{"formula": "orthorhombic ordered W0.75Mo0.25SeTe", "sg": "Pmm2, no. 25", "case": "substitutional bismuth on the tellurium site (next to 1 Mo and 2 W), 1 in every 8 substituted", "xc": "LAK", "remark": "doubtful: it includes the strain energy of another functional's geometry", "substitution energy E_sub [eV]": 1.76}
{"formula": "Se", "sg": "P3121", "case": "Bi substituting for Se, 1 in 27", "xc": "r²SCAN+D3(BJ)", "remark": "doubtful: it includes the strain energy of another functional's geometry", "substitution energy E_sub [eV]": 0.05}
{"formula": "hexagonal ordered In0.5Al0.5O", "sg": "P63/mmc, no. 194", "case": "substitutional platinum on the indium site, 1 in every 8 substituted", "xc": "PBE", "remark": "doubtful: it includes the strain energy of another functional's geometry", "substitution energy E_sub [eV]": 0.00}
{"formula": "trigonal GaBP2", "sg": "P3m1, no. 156", "case": "substitutional silicon on the gallium site, 1 in every 9 substituted", "xc": "LDA", "remark": "doubtful: it includes the strain energy of another functional's geometry", "substitution energy E_sub [eV]": 0.62}
{"formula": "trigonal SiGe5C6", "sg": "P31m, no. 157", "case": "substitutional boron on the carbon site (site 2 of 3), 1 in every 18 substituted", "xc": "PBEsol", "substitution energy E_sub [eV]": 0.90}
{"formula": "HfSn3S7Se", "sg": "Pm", "case": "Al substituting for Sn (site 3 of 3), 1 in 6", "xc": "PBE+D3(BJ)", "substitution energy E_sub [eV]": -0.78}
{"formula": "tetragonal ordered HfGe0.5Si0.5O4", "sg": "I-4, no. 82", "case": "substitutional zirconium on the hafnium site (site 1 of 2), 1 in every 4 substituted", "xc": "PBE", "remark": "doubtful", "substitution energy E_sub [eV]": 0.05}
{"formula": "Rh6B2Sn5", "sg": "P-62m", "case": "O substituting for B (site 1 of 2), 1 in 4", "xc": "LDA", "remark": "doubtful: it includes the strain energy of another functional's geometry", "substitution energy E_sub [eV]": 1.42}
{"formula": "monoclinic AgAl3", "sg": "C2/m, no. 12", "case": "substitutional lead on the aluminum site (next to 4 Ag and 8 Al), 1 in every 27 substituted", "xc": "PBE", "substitution energy E_sub [eV]": 1.13}
{"formula": "PtBiTe", "sg": "P213", "case": "Br substituting for Te, 1 in 8", "xc": "r²SCAN", "substitution energy E_sub [eV]": 0.32}
{"formula": "demicheleite-(Cl) (bismuth sulfochloride)", "case": "substitutional arsenic on the sulfur site, 1 in every 8 substituted", "xc": "PBE+D3(BJ)", "substitution energy E_sub [eV]": 2.25}
{"formula": "cubic ScNi2", "sg": "Fd-3m, no. 227", "case": "substitutional titanium on the scandium site, 1 in every 8 substituted", "xc": "r²SCAN", "remark": "doubtful: it includes the strain energy of another functional's geometry", "substitution energy E_sub [eV]": 0.58}
{"formula": "germanium-I", "case": "silicon at a substitutional site, 1 in every 54 substituted", "xc": "LDA", "remark": "doubtful", "substitution energy E_sub [eV]": 0.05}
{"formula": "tetragonal IrCoCuAl3", "sg": "P4mm, no. 99", "case": "substitutional gallium on the aluminum site (next to 4 Cu and 4 Ir), 1 in every 12 substituted", "xc": "LDA", "remark": "doubtful: it includes the strain energy of another functional's geometry", "substitution energy E_sub [eV]": 0.85}
{"formula": "monoclinic ZrSnS2Se2", "sg": "P2/m, no. 10", "case": "substitutional bismuth on the selenium site, 1 in every 8 substituted", "xc": "r²SCAN+D3(BJ)", "substitution energy E_sub [eV]": 1.62}
{"formula": "monoclinic AgCd2CCl", "sg": "Pm, no. 6", "case": "substitutional mercury on the silver site, 1 in every 6 substituted", "xc": "PBE", "remark": "doubtful", "substitution energy E_sub [eV]": 0.37}
{"formula": "cubic platinum (Pt)", "sg": "Fm-3m, no. 225", "case": "copper at a substitutional site, 1 in every 27 substituted", "xc": "MACE-MPA-0 (machine-learned potential)", "substitution energy E_sub [eV]": -0.50}
{"formula": "trigonal Pt3S2Se4", "sg": "P-3m1, no. 164", "case": "substitutional tin on the platinum site (next to 6 Se), 1 in every 12 substituted", "xc": "rev-vdW-DF2", "remark": "doubtful: it includes the strain energy of another functional's geometry", "substitution energy E_sub [eV]": 0.17}
{"formula": "trigonal ordered Cd0.75Hg0.25Se", "sg": "P3m1, no. 156", "case": "substitutional gold on the cadmium site (site 1 of 3), 1 in every 12 substituted", "xc": "PBE+D3", "remark": "doubtful: it includes the strain energy of another functional's geometry", "substitution energy E_sub [eV]": 2.35}
{"formula": "zinc blende tin carbide", "sg": "F-43m, no. 216", "case": "substitutional gallium on the tin site, 1 in every 16 substituted", "xc": "PBE+D3(BJ)", "remark": "doubtful: it includes the strain energy of another functional's geometry", "substitution energy E_sub [eV]": 0.23}
{"formula": "orthorhombic ordered Ta0.5Nb0.5N", "sg": "Cmc21, no. 36", "case": "substitutional molybdenum on the tantalum site, 1 in every 8 substituted", "xc": "MACE-MPA-0 (machine-learned potential)", "substitution energy E_sub [eV]": 1.60}
{"formula": "hexagonal zirconium trichloride (ZrCl3)", "sg": "P63/mcm, no. 193", "case": "substitutional tungsten on the zirconium site, 1 in every 6 substituted", "xc": "TPSS", "remark": "doubtful: it includes the strain energy of another functional's geometry", "substitution energy E_sub [eV]": 5.05}
{"formula": "SrAl4", "sg": "I4/mmm", "case": "Na substituting for Sr, 1 in 5", "xc": "PBE", "remark": "doubtful: it includes the strain energy of another functional's geometry", "substitution energy E_sub [eV]": 1.53}
{"formula": "CsLaS2", "sg": "R-3m", "case": "P substituting for S, 1 in 14", "xc": "LAK", "remark": "doubtful: it includes the strain energy of another functional's geometry", "substitution energy E_sub [eV]": 3.49}